DFT results

PBEsol ΔSCF on r2SCAN+rVV10 geometries gives an F atom (bonded to Hf; one of 4 alike) of intact adsorbed HfF4 on (101) face of alpha-cristobalite SiO2 with 2.4 O-bound trimethylsilyl groups and 2.4 OH groups per square nanometre (coverage 0.61 per nm²) (remark: not checked against measurements; one of several forms of this termination) a core-level F 1s binding-energy shift (relative to F bonded to Hf in gaseous HfF4) of -2.46 eV. optB88-vdW//r2SCAN+rVV10 gives HfI4 adsorbed on amorphous HfO2 with 6.7 OH per nm² (1.19 nm² cell) (remark: not checked against measurements; one patch of a glass that a learned potential made) a molecular adsorption energy (negative if bound) of -2.66 eV. LAK on r2SCAN geometries gives an O atom (bonded to 2 In and 2 Ga; 2.35 Å from the defect) at interstitial H (charge -1; as a hydroxyl; nearest metals Ga at 2.4 Å, Ga at 2.4 Å, Ga at 2.5 Å, In at 2.7 Å and In at 2.9 Å) in amorphous InGaZnO_x (In/Ga/Zn molar ratio 1/4/1) (remark: such values missed their lab check; a learned potential made the glass; metals trap two of the electrons, and in HSE06 such forms are almost never as stable as charge +1; includes a lasting rearrangement of the glass) a quadrupole coupling C_Q of ¹⁷O of 1.65 MHz. DFT (r2SCAN) gives an In atom (neighbours O at 2.14, 2.15, 2.18, 2.33 and 2.54 Å; nearest metal Zn at 2.99 Å; 2.01 Å from the defect) with the most spin in its sphere at an O vacancy (charge +1; the missing O was bonded to 2 In and 1 Zn; nearest metals In at 2.0 Å, In at 2.0 Å, Zn at 2.2 Å, Zn at 3.1 Å and Ga at 3.1 Å) in reduced-density amorphous InGaZnO4 (ρ = 5.24 g cm⁻³) (remark: a learned potential made the glass; this form is never the stable one in HSE06) a net s spin on the atom (in its PAW sphere) of 0.103 electrons, a net p spin on the atom (in its PAW sphere) of 0.057 electrons and a net d spin on the atom (in its PAW sphere) of 0.007 electrons. r2SCAN+rVV10 gives the reaction N-SiH(NMe2)2* + N2H4 → N-SiH(NMe2)(NHNH2)* + HNMe2 (co-reactant's ligand exchange; following N-H* + SiH(NMe2)3 → N-SiH(NMe2)2* + HNMe2; the grafted Si is bonded to one NH of the surface) on (0001) surface of β-Si3N4 covered by 6.0 NH2 and 6.0 NH per nm² (1.50 nm² cell) (remark: this method missed its lab check on barriers; a higher saddle may lie on the way) an activation barrier (from the adsorbed state) of 1.55 eV, a transition-state energy (relative to the separated reactants) of 1.04 eV, a reverse barrier (from the adsorbed products) of 1.29 eV and an overall barrier (largest rise from any state to a later one, desorption included) of 1.55 eV. RPBE + Boltzmann transport with electron-phonon scattering gives B2 TiOs [Pm-3m] (remark: the same calculation in r2SCAN missed its lab check on Hall coefficients for a constant mean free path) an ordinary weak-field Hall coefficient at 295 K (negative if electron-like) of 12.7 ×10⁻¹⁰ m³/C and a phonon-limited Hall mobility at 295 K of 280 cm²/(V s). PBEsol (partly with r2SCAN force constants) + T-matrix and Boltzmann transport predicts that substitutional F on the O site in cassiterite (tin dioxide) (charge +1, no free-carrier scattering, averaged over directions) (remark: the same calculation in r2SCAN missed its lab check on dopants that give free carriers; the defect's scattering is probably a little low) has a lattice thermal conductivity at 300 K (1e17 defects/cm³) of 38.4 W/(m K), a lattice thermal conductivity at 300 K (1e18 defects/cm³) of 38.3 W/(m K), a lattice thermal conductivity at 300 K (1e19 defects/cm³) of 38.0 W/(m K), a lattice thermal conductivity at 300 K (1e20 defects/cm³) of 35.3 W/(m K) and a lattice thermal conductivity at 300 K (1e21 defects/cm³) of 23.7 W/(m K). LDA + Landauer transport gives Mn at the Σ17 (410)[001] symmetric tilt grain boundary in fcc Cu (substituting for Cu, 1.26 solute atoms per nm²) (remark: the same calculation in r2SCAN missed its lab check on pure metals' clean boundaries; the functionals differ widely on the added resistance; what a magnetic solute adds depends strongly on the functional; may not be converged) a specific resistance added to the clean boundary's of 0.038 fΩ m², a specific resistance of 0.163 fΩ m², a mean electron reflection probability of 15.6 % and a Landauer conductance per area of 0.9606 ×10¹⁵ S/m². r2SCAN+rVV10 gives one CH4 molecule in amorphous phase of Si4O5N2 (at one cell's lowest site, centred 2.53 Å from the nearest atom of the undisturbed glass, closest contact H to O 2.20 Å, at rest) (remark: a learned potential made the glass) a harmonic wavenumber of the guest with the glass held still (13th highest mode) of 240 cm-1, a harmonic wavenumber of the guest with the glass held still (14th highest mode) of 170 cm-1 and a harmonic wavenumber of the guest with the glass held still (15th highest mode) of 140 cm-1. r2SCAN+rVV10 gives the etch step (*Si)2(*SiCl)SiCl + Br2(g) → (*Si)2SiBrCl + *SiBrCl (Br2 breaking the Si-Si dimer bond) on Cl-terminated Si(100)-(2×1) (one Cl per dimer atom) (1.18 nm² cell) (remark: this method missed its lab check on barriers; a ligand bridges two atoms, which the equation doesn't show; a lower path may exist) a reverse barrier of 1.10 eV. hybrid DFT (HSE06) predicts that Rh on In's site in bixbyite In2O3 [Ia-3] (in its lowest form at each charge) (remark: not checked against measurements) has a transition level above valence band (+2/+1) of 0.44 eV, a pressure coefficient of the transition level's height above the valence band (+2/+1) of -18 meV/GPa and a pressure coefficient of the transition level's depth below the conduction band (+2/+1) of 55 meV/GPa. r2SCAN-D4//ωB97X-D3(BJ) gives the abstraction reaction RuCl4 + H → RuCl3 + HCl in the gas phase (remark: the same calculation in ωB97M-V missed its lab check on activation energies; the saddle lies below the separated products; a ground state's spin is unsure; a far lower saddle may exist) an activation enthalpy at 298 K (from separated reactants, quartet path) of -193.6 kJ/mol. hybrid DFT (HSE06) gives the complex formed by a Si vacancy defect and H at an interstitial site in 4H-silicon carbide [P63mc, hexagonal] (4H polytype, charge -1, spin 1, on the hexagonal site of Si, about C3v symmetry, nucleus: Si with 4 C at 1.83 to 1.91 Å, 1.83 Å from the atom with the most spin, mean of 6 alike) (remark: the isotropic part lacks core polarization) an isotropic ²⁹Si hyperfine coupling a of 11.6 MHz and an axial ²⁹Si hyperfine coupling b (A∥ = a + 2b) of -0.46 MHz. ωB97X-D3(BJ) predicts that gaseous InCl3(py)⁺ (doublet, cation of: trichloro(pyridine)indium) has a highest Hirshfeld spin population on one Cl atom of 0.50 and a Hirshfeld spin population on the pyridine ligand of 0.00. r2SCAN+rVV10 predicts that an inhibitor layer of hexanethiol (bound by HexSH + OH* → C6H13S* + H2O) on amorphous Al2O3 with 7.2 OH per nm² (1.11 nm² cell, 0.9 molecules per nm²) (remark: one patch of a glass that a learned potential made; the slab has a lower form) has a mean length of the S-Al bonds to the surface of 2.22 Å, a mean Bader charge of a molecule's largest adsorbed fragment of -0.80 e and a change in the cell's dipole moment from the uninhibited surface (positive if its positive end points outward) of -0.11 e Å. rev-vdW-DF2//r2SCAN+rVV10 gives the reaction Ge2H6(g) → Ge2H5* + H* (dissociative adsorption) at the two atoms of one dimer (bare Ge and bare Ge) on unpassivated, adsorbate-free Si(001) surface, 2×1 (2.36 nm² cell) (remark: not checked against measurements) an adsorption energy before reaction (negative if bound) of -0.67 eV and a reaction energy (from the separated reactants to the product) of -1.83 eV.